Relaxed structures from a DFT study of S on N's site next to a vacancy of B in BN (F-43m)

They can include metastable forms and reference structures, such as a clean host or a free molecule. Learned potentials proposed many of the starting structures, and made any amorphous part.

A periodic cell (B127N127S, charge -2), relaxed in HSE06:
255
Lattice="-7.1926 7.1926 7.1926 7.1926 -7.1926 7.1926 7.1926 7.1926 -7.1926" pbc="T T T"
B 7.234 5.392 -5.382
B 5.405 7.183 -5.384
N 6.296 6.296 -4.492
N 4.496 8.093 -4.491
B 3.593 3.6 -3.593
B 10.773 3.597 -3.595
B 5.406 5.392 -3.554
B 8.963 5.367 -3.633
B 3.59 7.201 -3.587
B 7.193 7.177 -3.595
B 5.397 8.986 -3.593
N 4.458 2.694 -2.667
N 9.886 4.488 -2.704
N 4.464 6.325 -2.688
N 8.084 6.291 -2.704
N 6.187 4.589 -2.603
B 3.584 1.806 -1.784
B 7.234 1.81 -1.801
B 10.79 1.793 -1.789
B 1.797 3.599 -1.796
B 5.406 3.639 -1.801
B 8.963 3.56 -1.826
B 3.594 5.404 -1.789
B 7.156 5.367 -1.826
B 5.388 7.194 -1.789
B 3.597 8.996 -1.799
B 1.799 10.792 -1.799
N 4.496 0.9 -0.896
N 8.1 0.869 -0.867
N 11.697 0.894 -0.893
N 2.685 2.701 -0.889
N 6.296 2.701 -0.896
N 9.916 2.69 -0.872
N 4.464 4.504 -0.867
N 8.084 4.488 -0.902
N 2.688 6.3 -0.893
N 6.285 6.32 -0.872
N 4.49 8.102 -0.893
N 2.706 9.894 -0.91
B 0.009 0.008 -0.005
B 3.602 0.006 -0.002
B 7.202 -0.006 0.009
B 10.794 -0.002 0.006
B 1.797 1.803 0.001
B 5.405 1.809 -0.009
B 8.999 1.793 0.002
B -0.002 3.595 0.001
B 3.59 3.606 0.009
B 7.193 3.597 -0.015
B 10.791 3.586 0.002
B 1.795 5.395 0.003
B 5.388 5.404 0.002
B 8.977 5.381 -0.016
B 3.594 7.199 0.006
B 7.182 7.195 0.002
B 1.811 8.998 -0.012
B 0.003 10.792 -0.003
N 0.907 -0.867 0.869
N 4.505 -0.893 0.895
N 8.092 -0.907 0.909
N 11.688 -0.896 0.9
N -0.895 0.901 0.9
N 2.703 0.909 0.895
N 6.297 0.9 0.901
N 9.895 0.894 0.909
N 0.896 2.699 0.902
N 4.496 2.701 0.901
N 8.094 2.696 0.902
N 2.688 4.496 0.909
N 6.291 4.498 0.902
N 9.889 4.492 0.899
N 0.898 6.287 0.897
N 4.49 6.3 0.909
N 8.088 6.293 0.899
N 2.7 8.093 0.9
N 0.928 9.887 0.862
B 0.084 8.926 1.734
B 3.597 -1.789 1.793
B 7.193 -1.801 1.802
B 10.777 -1.784 1.806
B 1.807 0.002 1.793
B 5.398 0.006 1.794
B 8.99 0.001 1.803
B 0.002 1.794 1.801
B 3.601 1.803 1.794
B 7.195 1.801 1.794
B 10.794 1.794 1.803
B -1.797 3.592 1.801
B 1.795 3.597 1.802
B 5.397 3.599 1.794
B 8.989 3.594 1.793
B -0.002 5.394 1.798
B 3.597 5.394 1.803
B 7.19 5.394 1.793
B -1.799 7.191 1.798
B 1.811 7.181 1.806
B 5.39 7.198 1.803
B 3.586 9.002 1.809
B 1.795 10.831 1.81
N 0.992 11.782 2.592
N 4.497 -2.694 2.696
N 8.09 -2.699 2.7
N 11.65 -2.667 2.694
N 2.723 -0.873 2.69
N 6.294 -0.898 2.698
N 9.878 -0.889 2.701
N 0.901 0.901 2.696
N 4.504 0.908 2.696
N 8.089 0.902 2.699
N -0.897 2.697 2.7
N 2.697 2.698 2.698
N 6.295 2.7 2.697
N 9.89 2.697 2.699
N 0.897 4.494 2.7
N 4.498 4.493 2.699
N 8.09 4.494 2.697
N -0.901 6.289 2.696
N 2.706 6.282 2.701
N 6.293 6.294 2.698
N 0.928 8.054 2.694
N 4.496 8.093 2.702
N 2.699 9.893 2.701
S -0.747 10.042 2.85
B 7.19 -3.596 3.597
B 5.389 -1.799 3.594
B 8.99 -1.796 3.599
B 3.598 0.002 3.586
B 7.191 0.001 3.595
B 1.797 1.793 3.594
B 5.396 1.8 3.593
B 8.988 1.802 3.597
B -3.596 3.595 3.595
B 0 3.595 3.597
B 3.596 3.595 3.595
B 7.192 3.597 3.595
B -1.799 5.394 3.595
B 1.799 5.394 3.599
B 5.397 5.392 3.597
B 8.987 5.391 3.594
B 0.003 7.19 3.6
B 3.604 7.187 3.606
B 1.795 9.003 3.639
B 5.39 8.994 3.599
B -1.864 8.926 3.681
N 4.497 -4.497 4.498
N 8.09 -4.493 4.494
N 6.292 -2.699 4.494
N 9.883 -2.693 4.5
N 4.494 -0.9 4.493
N 8.088 -0.899 4.495
N -0.901 0.901 4.499
N 2.696 0.899 4.493
N 6.292 0.899 4.494
N 9.881 0.909 4.496
N -2.695 2.699 4.493
N 0.897 2.697 4.494
N 4.495 2.696 4.494
N 8.089 2.7 4.495
N -0.897 4.494 4.494
N 2.697 4.492 4.495
N 6.295 4.494 4.495
N -2.7 6.287 4.496
N 0.903 6.287 4.5
N 4.505 6.285 4.496
N -0.903 8.054 4.525
N 2.728 8.061 4.504
N 0.993 9.784 4.59
B 7.193 -5.391 5.392
B 5.389 -3.599 5.394
B 3.58 -1.811 5.382
B 7.189 -1.802 5.391
B 1.785 -0.016 5.382
B 5.389 -0.005 5.39
B 8.988 0.003 5.395
B -0.003 1.793 5.394
B 3.591 1.793 5.39
B 7.191 1.798 5.394
B -1.795 3.597 5.392
B 1.794 3.593 5.391
B 5.393 3.595 5.394
B -3.594 5.395 5.392
B 0.002 5.394 5.396
B 3.599 5.392 5.395
B 7.195 5.396 5.394
B -1.791 7.181 5.408
B 1.807 7.191 5.404
B 5.399 7.194 5.394
N 8.092 -6.283 6.285
N 6.294 -4.495 6.294
N 4.494 -2.7 6.293
N 8.088 -2.697 6.294
N 2.691 -0.904 6.288
N 6.291 -0.907 6.286
N 0.896 0.899 6.293
N 4.492 0.896 6.29
N 8.091 0.897 6.287
N -0.9 2.698 6.294
N 2.689 2.696 6.286
N 6.291 2.696 6.289
N -2.688 4.496 6.285
N 0.898 4.492 6.294
N 4.493 4.495 6.287
N 8.096 4.5 6.287
N -4.49 6.3 6.285
N -0.896 6.282 6.304
N 2.703 6.285 6.3
N 6.297 6.303 6.282
B 5.398 -5.398 7.198
B 5.389 -1.803 7.188
B 3.589 -0.007 7.186
B 7.19 -0.012 7.181
B -1.803 1.803 7.198
B 1.793 1.793 7.188
B 5.394 1.798 7.191
B -3.589 3.606 7.187
B -0.002 3.595 7.193
B 3.584 3.595 7.181
B -5.386 5.404 7.192
B -1.794 5.394 7.194
B 1.798 5.392 7.196
B 5.401 5.408 7.181
N 4.504 -4.497 8.101
N 6.292 -2.699 8.092
N 4.492 -0.903 8.089
N -0.902 0.908 8.101
N 2.693 0.896 8.089
N 6.297 0.878 8.071
N -2.696 2.702 8.093
N 0.897 2.696 8.092
N 4.474 2.702 8.071
N -4.464 4.504 8.062
N -0.898 4.493 8.095
N 2.69 4.495 8.09
N 6.29 4.525 8.055
B 5.329 3.681 8.926
B 3.591 -1.803 8.986
B 1.793 -0.005 8.986
B -0.004 1.8 8.993
B 3.594 1.798 8.991
B -1.803 3.599 8.994
B 1.797 3.595 8.99
N 4.495 -2.699 9.889
N 2.689 -0.907 9.888
N 0.897 0.899 9.889
N 4.474 0.878 9.895
N -0.9 2.7 9.892
N 2.692 2.696 9.889
B -0.002 0.001 10.788
B 3.584 -0.012 10.787
B 1.797 1.798 10.788
N 2.697 -2.697 11.685
N 0.898 -0.899 11.685
N -0.898 0.902 11.686
N 2.69 0.897 11.688
B 1.798 0.003 12.585

A periodic cell (B127N127S, charge -1, net moment 1 μB), relaxed in DD-r2SCAN (22.4% exact exchange):
255
Lattice="-7.1836 7.1836 7.1836 7.1836 -7.1836 7.1836 7.1836 7.1836 -7.1836" pbc="T T T"
B 5.387 7.179 -5.387
N 8.081 4.492 -4.489
N 6.284 6.286 -4.488
B 3.588 3.597 -3.586
B 7.152 3.603 -3.58
B 5.382 5.39 -3.586
B 8.973 5.384 -3.596
B 7.182 7.181 -3.594
N 4.46 2.701 -2.665
N 8.083 2.733 -2.654
N 6.278 4.519 -2.665
N 4.486 6.292 -2.692
B 3.58 1.802 -1.787
B 7.177 1.801 -1.785
B 10.777 1.801 -1.792
B 5.378 3.601 -1.79
B 8.976 3.612 -1.777
B 3.588 5.39 -1.797
B 7.177 5.398 -1.787
B 5.39 7.187 -1.799
B 3.599 8.985 -1.806
B 1.8 10.78 -1.798
N 4.477 0.9 -0.884
N 8.079 0.9 -0.895
N 11.672 0.897 -0.898
N 2.684 2.693 -0.89
N 6.28 2.699 -0.89
N 9.877 2.696 -0.892
N 4.484 4.494 -0.89
N 8.078 4.501 -0.884
N 2.695 6.283 -0.904
N 6.285 6.294 -0.89
N 4.502 8.084 -0.909
N 2.721 9.884 -0.926
B 3.587 0.003 0.004
B 7.182 0 0.002
B 1.791 1.795 0.003
B 5.383 1.798 0.004
B 8.979 1.796 0.002
B 12.57 1.793 0.001
B 3.589 3.591 0.003
B 7.18 3.595 0.004
B 10.772 3.59 0.001
B 1.792 5.369 -0.02
B 5.387 5.39 0.003
B 3.609 7.186 -0.02
B 1.806 9.01 -0.011
B 0.03 10.742 0.034
B 0 14.362 0.001
N 1.016 9.939 0.837
N 0.898 -0.897 0.897
N 4.496 -0.889 0.899
N 8.082 -0.898 0.898
N 2.69 0.899 0.902
N 6.286 0.9 0.9
N 9.876 0.896 0.898
N 13.468 0.896 0.898
N 0.895 2.692 0.9
N 4.488 2.694 0.902
N 8.078 2.692 0.9
N 11.671 2.69 0.898
N 2.694 4.484 0.897
N 6.284 4.491 0.902
N 9.868 4.482 0.899
N 0.9 6.246 0.86
N 4.494 6.285 0.897
N 2.733 8.079 0.86
N -0.887 11.66 0.911
B 1.839 7.139 1.678
B 3.599 -1.785 1.791
B 7.185 -1.795 1.797
B 10.777 -1.799 1.802
B 1.793 -0.003 1.796
B 5.389 0.004 1.797
B 8.978 0 1.799
B -0.002 1.794 1.796
B 3.59 1.795 1.799
B 7.182 1.796 1.799
B 10.774 1.793 1.797
B 1.795 3.59 1.796
B 5.387 3.592 1.799
B 8.975 3.589 1.797
B -0.007 5.377 1.791
B 3.594 5.385 1.791
B 7.183 5.388 1.799
B 5.389 7.184 1.796
B 3.601 8.985 1.791
B -1.763 10.742 1.828
B 1.806 10.787 1.766
B 0.001 12.559 1.799
S 0.67 8.308 2.467
N 4.502 -2.682 2.692
N 8.081 -2.694 2.693
N 11.662 -2.684 2.702
N 2.693 -0.895 2.693
N 6.288 -0.895 2.693
N 9.874 -0.895 2.694
N 0.896 0.898 2.693
N 4.489 0.899 2.695
N 8.08 0.899 2.694
N 11.672 0.897 2.693
N -0.898 2.692 2.692
N 2.693 2.694 2.696
N 6.284 2.694 2.696
N 9.873 2.69 2.693
N 0.895 4.487 2.693
N 4.488 4.49 2.695
N 8.079 4.49 2.695
N -0.938 6.246 2.697
N 2.686 6.292 2.68
N 6.284 6.286 2.696
N 4.491 8.083 2.693
N 2.733 9.916 2.697
N -0.961 9.939 2.814
B 3.609 -3.572 3.59
B 5.39 -1.793 3.589
B 8.977 -1.793 3.594
B 3.588 -0.001 3.591
B 7.182 0.002 3.595
B 10.772 0.002 3.594
B -1.794 1.795 3.589
B 1.795 1.794 3.592
B 5.387 1.795 3.597
B 8.976 1.796 3.595
B -0.001 3.59 3.592
B 3.592 3.592 3.596
B 7.183 3.591 3.597
B 10.771 3.588 3.589
B -1.817 5.369 3.59
B 1.785 5.395 3.583
B 5.387 5.386 3.596
B -0.119 7.139 3.636
B 3.583 7.193 3.583
B -1.808 9.01 3.603
B 1.839 9.098 3.636
N 4.494 -4.488 4.491
N 2.695 -2.687 4.493
N 6.285 -2.701 4.481
N 9.87 -2.691 4.492
N 0.895 -0.895 4.491
N 4.486 -0.9 4.484
N 8.079 -0.899 4.488
N -0.895 0.899 4.487
N 2.69 0.898 4.487
N 6.284 0.897 4.49
N 9.877 0.899 4.488
N -2.688 2.693 4.481
N 0.899 2.694 4.49
N 4.49 2.693 4.494
N 8.081 2.695 4.49
N -0.901 4.484 4.491
N 2.69 4.495 4.488
N 6.285 4.488 4.494
N -2.702 6.283 4.493
N 0.882 6.292 4.484
N 4.483 6.288 4.488
N -0.938 8.079 4.53
N 2.686 8.096 4.484
N 6.284 8.08 4.49
B 5.387 -3.594 5.386
B 8.975 -3.596 5.385
B 3.588 -1.795 5.385
B 7.177 -1.804 5.377
B 1.793 -0.001 5.386
B 5.382 -0.005 5.386
B 8.973 0.005 5.392
B 0.001 1.795 5.388
B 3.594 1.79 5.391
B 7.185 1.793 5.4
B -1.795 3.591 5.386
B 1.799 3.592 5.39
B 5.398 3.581 5.404
B -3.594 5.39 5.385
B -0.006 5.385 5.391
B 3.592 5.386 5.39
B 7.189 5.385 5.391
B -1.817 7.186 5.407
B 1.785 7.193 5.38
B 5.387 7.18 5.389
N 8.079 -6.286 6.286
N 6.284 -4.493 6.285
N 4.484 -2.701 6.282
N 8.078 -2.707 6.274
N 2.686 -0.9 6.283
N 6.278 -0.926 6.257
N 0.897 0.899 6.286
N 4.479 0.89 6.276
N 8.081 0.897 6.284
N -0.896 2.694 6.285
N 2.696 2.693 6.288
N 6.297 2.682 6.299
N -2.687 4.494 6.282
N 0.898 4.49 6.286
N 4.493 4.485 6.291
N 8.088 4.5 6.276
N -4.489 6.292 6.283
N -0.901 6.285 6.292
N 2.69 6.288 6.281
N 6.285 6.282 6.288
B 7.18 -3.596 7.181
B 1.791 -1.793 7.188
B 5.378 -1.802 7.175
B -0.001 0.004 7.187
B 3.588 -0.005 7.179
B 7.152 -0.011 7.173
B -1.793 1.798 7.181
B 1.8 1.795 7.185
B 5.42 1.765 7.218
B -3.587 3.601 7.175
B 0.002 3.592 7.184
B 3.607 3.581 7.195
B -5.384 5.39 7.179
B -1.795 5.39 7.185
B 1.799 5.386 7.184
B 5.398 5.371 7.195
B 3.592 7.18 7.184
N 6.223 0.778 8.021
N 6.28 -2.701 8.077
N 0.896 -0.895 8.086
N 4.46 -0.926 8.075
N -0.898 0.9 8.083
N 2.692 0.897 8.081
N -2.688 2.699 8.077
N 0.898 2.694 8.082
N 4.502 2.682 8.094
N -4.463 4.519 8.075
N -0.896 4.491 8.082
N 2.696 4.488 8.083
N 4.49 6.282 8.083
B 5.375 -0.011 8.95
B 5.383 -3.596 8.978
B 3.58 -1.804 8.974
B 1.797 0.002 8.98
B 0.001 1.796 8.98
B 3.603 1.793 8.983
B -1.793 3.595 8.978
B 1.8 3.591 8.981
N 4.477 -2.707 9.876
N 2.69 -0.899 9.876
N 0.897 0.899 9.877
N 4.486 0.897 9.879
N -0.898 2.692 9.876
N 2.692 2.695 9.879
B 1.796 -1.793 10.774
B 0.001 0 10.776
B 3.594 0.005 10.771
B -1.795 1.796 10.776
B 1.797 1.796 10.774
B -0.001 3.589 10.772
N 2.695 -2.691 11.668
N 0.897 -0.895 11.671
N 2.69 0.899 11.674
N 0.896 2.69 11.671
B 1.796 0.002 12.569
B -0.001 1.793 12.571

A periodic cell (B127N127S, charge -2), relaxed in DD-r2SCAN (22.4% exact exchange):
255
Lattice="-7.1836 7.1836 7.1836 7.1836 -7.1836 7.1836 7.1836 7.1836 -7.1836" pbc="T T T"
B 7.226 5.384 -5.374
B 5.398 7.173 -5.377
N 6.289 6.288 -4.486
N 4.49 8.083 -4.485
B 3.588 3.595 -3.589
B 10.759 3.592 -3.591
B 8.95 5.359 -3.629
B 3.586 7.191 -3.582
B 7.184 7.168 -3.591
B 5.39 8.975 -3.589
B 5.4 5.384 -3.548
N 4.451 2.69 -2.664
N 9.874 4.482 -2.701
N 4.458 6.317 -2.685
N 8.074 6.283 -2.701
N 6.179 4.584 -2.599
B 3.579 1.804 -1.782
B 7.226 1.809 -1.799
B 10.777 1.79 -1.786
B 1.794 3.594 -1.794
B 5.4 3.635 -1.799
B 8.95 3.555 -1.825
B 3.59 5.397 -1.786
B 7.146 5.359 -1.825
B 5.381 7.185 -1.786
B 3.592 8.984 -1.796
B 1.797 10.778 -1.797
N 4.49 0.899 -0.895
N 8.09 0.867 -0.866
N 11.683 0.893 -0.892
N 2.682 2.698 -0.888
N 6.289 2.697 -0.896
N 9.904 2.685 -0.871
N 4.458 4.499 -0.866
N 8.074 4.482 -0.901
N 2.684 6.292 -0.892
N 6.277 6.312 -0.871
N 4.484 8.092 -0.892
N 2.703 9.881 -0.909
B 0.009 0.008 -0.005
B 3.597 0.006 -0.002
B 7.193 -0.005 0.008
B 10.781 -0.003 0.006
B 1.795 1.801 0.001
B 5.398 1.807 -0.01
B 8.988 1.79 0.002
B 3.586 3.602 0.008
B 7.184 3.592 -0.016
B 10.776 3.581 0.002
B 1.793 5.388 0.003
B 5.381 5.397 0.002
B 8.965 5.374 -0.017
B 3.589 7.19 0.006
B 7.172 7.185 0.002
B 1.809 8.987 -0.012
B 0.002 10.779 -0.003
N 0.906 -0.866 0.867
N 4.499 -0.892 0.893
N 8.082 -0.907 0.908
N 11.674 -0.895 0.899
N -0.894 0.899 0.899
N 2.699 0.908 0.893
N 6.289 0.899 0.899
N 9.883 0.893 0.908
N 0.895 2.695 0.9
N 4.49 2.698 0.899
N 8.084 2.692 0.9
N 2.685 4.49 0.908
N 6.283 4.493 0.9
N 9.876 4.486 0.897
N 0.897 6.279 0.896
N 4.484 6.292 0.908
N 8.077 6.285 0.897
N 2.696 8.082 0.899
N 0.927 9.874 0.86
B 0.084 8.914 1.73
B 3.593 -1.786 1.79
B 7.184 -1.798 1.799
B 10.763 -1.783 1.804
B 1.805 0.002 1.79
B 5.391 0.006 1.791
B 8.978 0.001 1.801
B 0.002 1.791 1.799
B 3.597 1.8 1.791
B 7.186 1.799 1.791
B 10.78 1.791 1.8
B -1.795 3.587 1.798
B 1.793 3.593 1.799
B 5.39 3.594 1.791
B 8.978 3.589 1.791
B -0.002 5.386 1.795
B 3.592 5.387 1.801
B 7.18 5.387 1.791
B 1.809 7.172 1.804
B 5.382 7.189 1.8
B 3.581 8.99 1.807
B 1.792 10.819 1.809
N 0.992 11.768 2.588
N 4.491 -2.691 2.692
N 8.08 -2.696 2.696
N 11.635 -2.665 2.69
N 2.72 -0.871 2.686
N 6.286 -0.898 2.694
N 9.865 -0.889 2.698
N 0.9 0.9 2.692
N 4.498 0.907 2.692
N 8.079 0.9 2.695
N -0.897 2.693 2.696
N 2.694 2.695 2.694
N 6.287 2.696 2.693
N 9.877 2.693 2.695
N 0.895 4.489 2.696
N 4.491 4.487 2.695
N 8.079 4.488 2.693
N -0.901 6.28 2.692
N 2.703 6.274 2.698
N 6.285 6.286 2.695
N 0.927 8.044 2.69
N 4.49 8.083 2.698
N 2.695 9.881 2.698
S -0.753 10.023 2.84
B 7.181 -3.592 3.592
B 5.382 -1.797 3.589
B 8.978 -1.794 3.595
B 3.593 0.002 3.581
B 7.181 0 3.591
B 1.794 1.79 3.589
B 5.389 1.798 3.588
B 8.976 1.799 3.593
B -0.001 3.59 3.592
B 3.591 3.59 3.591
B 7.183 3.592 3.59
B 10.775 3.59 3.59
B -1.798 5.386 3.591
B 1.797 5.387 3.595
B 5.39 5.385 3.593
B 8.975 5.384 3.589
B 0.002 7.18 3.595
B 3.599 7.178 3.602
B 7.182 7.184 3.59
B 1.792 8.993 3.635
B 5.382 8.982 3.595
B -1.862 8.914 3.677
N 4.491 -4.492 4.493
N 8.08 -4.488 4.488
N 6.284 -2.696 4.488
N 9.87 -2.69 4.494
N 4.488 -0.899 4.486
N 8.078 -0.898 4.489
N -0.901 0.9 4.493
N 2.692 0.897 4.486
N 6.284 0.897 4.488
N 9.868 0.908 4.491
N -2.692 2.695 4.488
N 0.895 2.693 4.488
N 4.488 2.692 4.488
N 8.079 2.696 4.489
N -0.897 4.489 4.488
N 2.693 4.487 4.489
N 6.287 4.488 4.489
N -2.697 6.279 4.49
N 0.902 6.279 4.494
N 4.499 6.277 4.491
N -0.902 8.044 4.519
N 2.725 8.051 4.499
N 0.992 9.772 4.585
B 7.184 -5.385 5.385
B 5.382 -3.595 5.387
B 3.574 -1.81 5.374
B 7.18 -1.8 5.384
B 1.782 -0.017 5.374
B 5.381 -0.006 5.382
B 8.976 0.003 5.389
B -0.004 1.79 5.387
B 3.586 1.79 5.382
B 7.182 1.795 5.387
B -1.794 3.593 5.385
B 1.791 3.588 5.384
B 5.386 3.59 5.387
B -3.59 5.388 5.385
B 0.002 5.387 5.389
B 3.594 5.385 5.389
B 7.186 5.389 5.387
B -1.789 7.172 5.401
B 1.805 7.182 5.397
B 5.392 7.184 5.387
N 8.082 -6.276 6.277
N 6.286 -4.49 6.286
N 4.488 -2.697 6.285
N 8.078 -2.694 6.286
N 2.687 -0.904 6.28
N 6.283 -0.906 6.277
N 0.894 0.897 6.285
N 4.485 0.894 6.282
N 8.081 0.896 6.279
N -0.899 2.695 6.286
N 2.685 2.692 6.277
N 6.283 2.692 6.281
N -2.685 4.49 6.277
N 0.897 4.487 6.286
N 4.487 4.489 6.279
N 8.085 4.494 6.279
N -4.484 6.292 6.276
N -0.895 6.274 6.295
N 2.699 6.276 6.292
N 6.289 6.295 6.274
B 5.391 -5.392 7.189
B 7.181 -3.593 7.184
B 5.381 -1.802 7.178
B 3.584 -0.008 7.176
B 7.181 -0.012 7.172
B -1.801 1.8 7.189
B 1.79 1.79 7.178
B 5.386 1.795 7.181
B -3.585 3.602 7.178
B -0.002 3.59 7.184
B 3.579 3.589 7.172
B -5.379 5.397 7.182
B -1.792 5.387 7.185
B 1.796 5.385 7.187
B 5.395 5.401 7.172
N 6.281 4.519 8.044
N 4.498 -4.492 8.09
N 6.284 -2.696 8.081
N 4.485 -0.902 8.078
N -0.901 0.907 8.09
N 2.689 0.894 8.078
N 6.289 0.876 8.059
N -2.694 2.698 8.083
N 0.895 2.692 8.081
N 4.467 2.698 8.059
N -4.459 4.499 8.051
N -0.897 4.487 8.084
N 2.686 4.489 8.08
B 5.321 3.676 8.914
B 3.586 -1.802 8.974
B 1.79 -0.006 8.974
B 5.386 -0.003 8.979
B -0.005 1.798 8.982
B 3.588 1.795 8.979
B -1.801 3.594 8.983
B 1.794 3.59 8.979
N 4.488 -2.696 9.876
N 2.685 -0.906 9.876
N 0.895 0.897 9.876
N 4.467 0.876 9.882
N -0.899 2.696 9.88
N 2.688 2.692 9.876
B 3.579 -0.012 10.773
B 1.794 1.795 10.774
N 2.693 -2.694 11.67
N 0.897 -0.898 11.67
N -0.897 0.9 11.671
N 2.686 0.896 11.673
B 1.796 0.003 12.569
